Calculated properties

[PBEsol on HSE06 geometries] corundum (Al₂O₃), H–Zn defect pair (Hᵢ–Zn_Al), charge +1, spin 1/2, about C1 symmetry, nucleus: Zn with 4 O at 1.83 to 2.23 Å and 1 H at 2.03 Å, part of the defect, 2.59 Å from the atom with the most spin (remark: the isotropic part lacks core polarization): isotropic hyperfine coupling constant of ⁶⁷Zn = -7.16 MHz, b(⁶⁷Zn) (hyperfine convention A∥ = a + 2b) = 2.74 MHz
[HISS + one-dimensional multiphonon theory with HSE06 coupling] monoclinic HfO2 (P21/c), vacancy of Hf next to a vacancy of O, on the O site with 3 Hf neighbours at a mean 2.08 Å, net spin 1 μB at charge -1 and 0 μB at charge -2 (remark: one charge is never the lowest (negative U); the host also self-traps holes; from an extrapolated curve; near or past the s-wave limit, so it only shows fast capture; such values missed their lab check badly, and real capture can be far faster): σ_p(T = 300 K) for direct multiphonon capture of a hole at a defect of charge -2 = 1e-13 cm²
[rev-vdW-DF2] C_ad on ZrSi₂(021) (Si termination), c < a < b, 1.6 C nm⁻², lowest-energy position (remark: this method missed its lab check on pure metals): ΔE_ads(C) vs. CH₄(g) − 2 H₂(g) (< 0 exothermic) = 1.43 eV
[HSE06 on r2SCAN geometries] Ga₂O₃ in the amorphous phase, O atom (bonded to 3 Ga; 3.10 Å from the defect) at interstitial H (charge -1; as a hydroxyl; nearest metals Ga at 2.5 Å, Ga at 2.5 Å, Ga at 2.8 Å, Ga at 2.9 Å and Ga at 3.1 Å) (remark: such values missed their lab check; a learned potential made the glass; metals trap two of the electrons): ¹⁷O quadrupolar coupling constant C_Q = 6.06 MHz
[hybrid DFT (HSE06)] InGaZnO₄ (P2/m, no. 10), W–F defect pair (W_In–F_O), cation-ordered cell, In site with 6 O neighbours (mean In–O 2.19 Å), O site with 1 Ga + 3 In neighbours (mean 2.15 Å), total moment 1 μB at q = +3 and 2 μB at q = +2 (remark: the pair isn't bound at some charges): configuration coordinate displacement ΔQ for the +3/+2 transition = 4.18 amu^½ Å, ΔR_max between charge states +3 and +2 = 0.38 Å
[HSE06-D3(BJ)//r2SCAN+rVV10 with a ωB97M-V cluster correction] Si(100)-(2×1):NH₂,H (1 NH₂ + 1 H per dimer, all NH₂ on one side of the row), reaction N-H* + SiH2(NEt2)2 → N-SiH2(NEt2)* + HNEt2 (first ligand exchange), calculated in a cell of 1.18 square nanometers (remark: r2SCAN+rVV10 missed its lab check on barriers; a higher saddle may lie on the way; crowded by its periodic images; the by-product is still bonded): ΔE‡_rev (adsorbed products → TS) = 0.52 eV
[harmonic transition-state theory on RPBE//rev-vdW-DF2] N(CH₃)₂ ligand loss, Al(N(CH₃)₂)2(C5H4Et)(ads) → Al(N(CH₃)₂)(C5H4Et)(ads) + N(CH₃)₂(ads), on the Al-terminated Ni₂Al₃(101̄1) surface (remark: the barrier may be far too high, as the path may not begin at the reactant's lowest pose): log10 k_b (s⁻¹ per site, unit coverages) at 300 °C = 0.6, log10 of the reactive uptake coefficient per gas-surface collision at T = 300 °C = -4.8
[RPBE//rev-vdW-DF2] reaction HI* → H* + I* on Ru(0001) precovered with 1.9 (Cp) per nm², 1.59 nm² of surface per periodic cell (remark: the clean surface's value is doubtful; the clean surface's cell may differ in width): transition-state destabilization relative to the clean surface, both energies referenced to the gas (positive = less stable) = 0.41 eV
[DD-PBE0 on HSE06 geometries] C (Fd3̄m, no. 227), S–vacancy pair (V_C–S_C), charge -1, spin 1/2, about D3d symmetry, nucleus: C with 4 C at 1.54 to 1.55 Å, 5.67 Å from the atom with the most spin, mean of 6 alike: A_iso(¹³C) = 5.41 MHz, axial component b of the carbon-13 hyperfine tensor (A∥ = a + 2b) = 0.49 MHz, ∫(ρ↑ − ρ↓) dV over the atom's Voronoi cell = 0.004 electrons
[DFT (PBEsol)] isolated Al atom on a WSe₂ monolayer under 3% in-plane biaxial tensile strain (remark: the same calculation in r2SCAN+rVV10 missed its lab check on barriers): activation energy for adatom hopping along the easiest direction = 0.324 eV
[G0W0@ωB97X-D3(BJ)//ωB97X-D3(BJ)] gaseous SiI(OMe), name: iodo(methoxo)silicon: ionization energy of occupied level 1, counted from the highest, degenerate levels grouped = 9.2 eV, ionization energy of occupied level 2, counted from the highest, degenerate levels grouped = 9.9 eV, ionization energy of occupied level 3, counted from the highest, degenerate levels grouped = 12.2 eV, ionization energy of occupied level 4, counted from the highest, degenerate levels grouped = 13.7 eV, ionization energy of occupied level 5, counted from the highest, degenerate levels grouped = 16.3 eV, ionization energy of occupied level 6, counted from the highest, degenerate levels grouped = 17.9 eV
[a mean-field microkinetic model on rev-vdW-DF2 (worse than guessing on published processes)] thermal Co(EtCp)2/O₂/CH₃OH ALD of Co on Co(0001), doses: 10 Pa for 2 s then 100 Pa for 10 s then 100 Pa for 10 s, with 5 s purges (remark: this model missed its lab check; may miss an oxide, with no Hubbard U; the model has no sink for the precursor's carbon, so any that stays limits growth; saturation is unsure, as dense layers rebuild the surface; no growth of Co, with solid Co3O4 favoured; that may be false, as this functional puts deposition too far uphill): net Co gain per ALD cycle at a substrate temperature of 100 °C = 0.00 atoms/nm²
[PBEsol ΔSCF on r2SCAN geometries] AlN, Ti–C defect pair (Ti_Al–C_N), charge 0, atom: C with 1 Ti at 1.90 Å and 3 Al at 1.94 Å, part of the defect (remark: such values missed their lab check): C 1s XPS chemical shift vs. C on the N site (q = -1) = 1.22 eV
[HISS] oxygen vacancy with an added nitrogen atom near the interface of monoclinic HfO₂(001) deposited on amorphous SiO₂, 1.5 Å inside the m-HfO₂ layer, measured from interface 1 (remark: one site in one model; includes a wider rearrangement of the stack; not checked against measurements): nitrogen binding energy (positive when bound, relative to the free atom) for a charge-conserving reaction at q = +1 = 4.00 eV
[PBEsol on r2SCAN+rVV10 geometries] shorted Hf₀.₅Zr₀.₅O₂-based FeCAP (Pca21 phase, (111) orientation) with Ir(111) electrodes, 6 cation planes thick, ordered alloy, fcc Ir strained to fit the film, abrupt single-domain model, polarization counted from cubic fluorite, with 1/2 F added for each outermost cation at its top interface, polarized toward the top interface (remark: not checked against measurements; includes any change in the interface's reconstruction): energy change from the stoichiometric interface (relative to F2 at 0 K, uncorrected) = -3.01 eV per F added
[B3LYP-D4/C-PCM] breaking of the Si–O bond by aqueous HF in a Si(OH)₃-OSi(NH₂)₃ cluster representing silicon oxynitride, 3 additional explicit water molecules, 1 M etchant, associative mechanism (remark: this method missed its lab check): Gibbs energy change at 25 °C on going from the structure at the foot of the ωB97M-V barrier to the one at its top = 60.8 kJ mol⁻¹
[r2SCAN+rVV10] hydroxylated hexagonal La2O3(0001), with 10.0 OH per nm², band of the bend of OH bonded to Hf and two La (the higher in wavenumber of 2 such; one mode per cell) at the reacting site after the step O-H* + O-HfCl3* → (O)2HfCl2* + HCl (earlier: HfCl4 binds at O-H and loses Cl as HCl), 1.2 nm² cell (remark: one of several forms of this termination; the product may have lower forms): contribution of the assigned motion to the band = 80 %
[B3LYP-D4/C-PCM] second transition state in the aqueous oxidation of the Ge-Ge bond of GeH(GeH3)(OH)-GeH3 (a cluster model of germanium) by H2O2 with HCl, 3 further explicit waters, etchant at 1 mol/L, its parts already together, multistep oxidation; at this point: H transfer: distance between the central Ge and the leaving Ge = 2.443 Å, magnitude of the imaginary vibrational frequency = 188 cm⁻¹
[r2SCAN+rVV10] polar orthorhombic (Pca21) ZrO2, (011) film at -3% biaxial strain, uniform polarization reversal through the tetragonal structure: mean anion displacement relative to the cations = 0.609 Å, average effective charge carried by an anion during switching = -2.01 e
[DFT (r2SCAN)] TiSi₂ (Fddd, no. 70), self-supporting film (orientation (111), thickness 3.1 nm), a < b < c setting, 50 atomic planes, Si-terminated top and bottom, as-cut spacing of 0.28 Å to the next Si plane, 300 K, I ∥ [11̄0] (remark: not checked against measurements; partly reconstructed from the ideal cut): Sharvin conductance per unit width = 18.1 G₀/nm, area-normalized ballistic conductance = 0.452 ×10¹⁵ S/m², bulk-normalized ballistic conductance per area = 0.727, conductivity relative to bulk at the same constant relaxation time = 0.445
[DD-r2SCAN] 4H-SiC, P–Mg defect pair (P_C–Mg_Si), lowest formation energy configuration for each q (remark: the spin is unsure; not checked against measurements): relaxation volume for q = +1, E_F at the VBM = 17.1 Å^3, Ω_rel for q = +1 with E_F at the conduction-band minimum = 17.6 Å^3, dΔE_f/dε for (001) in-plane biaxial strain (positive in tension), q = +1, ε_F = 0 at the VBM = -586 meV/%, minimum ∂E_form/∂ε over orientations, uniaxial tension along [100] with lateral relaxation, charge state +1, Fermi level at E_v = -240 meV/%, max ∂E_form/∂ε for [100] uniaxial stress, tension positive, maximum taken over orientations, charge state q = +1, ε_F = VBM = -222 meV/%
[HSE06-D3(BJ)//r2SCAN+rVV10 with a ωB97M-V cluster correction] α-cristobalite SiO2(101) with 4.9 single silanols per nm², etch step (*O)SiF3 + FNO(g) → *ONO + SiF4(g) (FNO breaking the last Si-O back bond; once the site has reacted with 2 HF), 1.63 nm² cell (remark: r2SCAN+rVV10 missed its lab check on barriers; a lower path may exist; the saddle may be that of another motion): E_a (from the adsorbed state) = 0.59 eV, transition-state energy relative to the separated reactants = 0.17 eV, ΔE‡_rev (adsorbed products → TS) = 0.34 eV
[r2SCAN + harmonic transition-state theory] Ga3≡N• dangling bond near the Al₂SiO₅/GaN(0001) interface, 1.1 Å into the GaN from interface 2, the N face, (000-1), of GaN against Al2SiO5, total charge +1, reaction: among the atoms of N-H + H on an anion, a step that breaks N-H and O-H and forms N-H and O-H (remark: one path at one site in one model; a more direct path may be much lower; the reactants have a lower arrangement; only H's modes are counted; no tunnelling; not checked against measurements): k_f,H/k_f,D at 125 °C = 2.8, k_f,H/k_f,D at 400 °C = 1.9
[RPBE] Al₃Zr (Pm3̄m, no. 221), vacancy–N defect pair (V_Al–Nᵢ) (remark: not checked against measurements): defect formation energy relative to the lowest-energy N site at the Al-rich limit where a native defect becomes spontaneous = 0.52 eV, defect formation energy relative to the lowest-energy N site at the Zr-rich limit where a native defect becomes spontaneous = 0.00 eV, formation energy above that of the most favorable N site, for chemical potentials at the middle of their allowed range = 0.01 eV